r2SCAN+rVV10 run on HfO₂ in the tetragonal P42/nmc phase with 3.12% yttrium and 3.12% vanadium substitution on the cation sublattice, stress-free, one quasi-random Hf30YVO64 cell (remark: the tetragonal cell is distorted, and is tetragonal only on average; the cell is held, and may deform if free) finished: Z*(Y), mean = 4.00 e, Z*(Hf), mean = 5.26 e, Z*(V), mean = 4.79 e, Z*(O), mean = -2.60 e